Calculated properties

1. cubic TlSc3B in Pm-3m, cubic, (110) surface: PBEsol surface energy per unit area 1.58 J/m2
2. monoclinic HfCu2Ba2S5 in C2/m, monoclinic, (51-3) surface: r2SCAN surface energy per unit area 0.44 J/m2
3. La3Pd6Ga2 in Im-3m, (310) surface: r2SCAN surface energy per unit area 1.19 J/m2
4. tetragonal Cu3GeS4 in I-42m, tetragonal, (101) surface: r2SCAN surface energy per unit area 0.58 J/m2
5. hexagonal GaNi3Nb2 in P63/mmc, hexagonal, (11-21) surface: r2SCAN surface energy per unit area 2.45 J/m2
6. cubic Tc2VZr in Fm-3m, cubic, (100) surface: r2SCAN surface energy per unit area 2.68 J/m2
7. CaMnSi2O6 in C2/c, (110) surface: r2SCAN+U surface energy per unit area 0.85 J/m2
8. monoclinic Cs10As2S8BrCl3 in Cm, monoclinic, (110) surface: r2SCAN surface energy per unit area 0.18 J/m2
9. rhombohedral OsTi11B24 in R-3m, rhombohedral, (01-12) surface: r2SCAN surface energy per unit area 3.42 J/m2
10. monoclinic titanium pyroarsenate (TiAs2O7) in C2/c, monoclinic, (100) surface: r2SCAN surface energy per unit area 0.67 J/m2
11. Y2TeSe2 in Pnma, (301) surface: r2SCAN+rVV10 surface energy per unit area 0.73 J/m2
12. cubic Rh7Ta in Fm-3m, cubic, (110) surface: r2SCAN surface energy per unit area 2.63 J/m2
13. CsCl-type ruthenium monosilicide in Pm-3m, cubic, (210) surface: r2SCAN+rVV10 surface energy per unit area 2.35 J/m2
14. δ-Sb2Te, (01-11) surface: r2SCAN+D4 surface energy per unit area 0.43 J/m2
15. tetragonal GaBe2CuSe4 in I-4, tetragonal, (102) surface: r2SCAN+rVV10 surface energy per unit area 0.64 J/m2
16. hexagonal Bi2MnEr6 in P-62m, hexagonal, (21-30) surface: r2SCAN surface energy per unit area 0.97 J/m2
17. monoclinic InRb2Ge4As7 in Cm, monoclinic, (20-1) surface: r2SCAN+rVV10 (remark: perhaps lowered by a distortion) surface energy per unit area 0.47 J/m2
18. tetragonal SnCe2O2 in I4/mmm, tetragonal, (103) surface: r2SCAN surface energy per unit area 0.75 J/m2
19. TlAuO2 in R-3m, (02-21) surface: r2SCAN surface energy per unit area 0.69 J/m2
20. Nb5Si3 in P63/mcm, (11-22) surface: PBEsol surface energy per unit area 2.31 J/m2
21. orthorhombic Sc5Te3 in Pnma, orthorhombic, (010) surface: r2SCAN surface energy per unit area 0.62 J/m2
22. chalcopyrite silver gallium selenide, (211) surface: r2SCAN+rVV10 surface energy per unit area 0.59 J/m2
23. Sc2OsPb in P4/mmm, (001) surface: r2SCAN surface energy per unit area 0.91 J/m2
24. tetragonal In3Pd12Ta in I4/mmm, tetragonal, (100) surface: r2SCAN surface energy per unit area 1.54 J/m2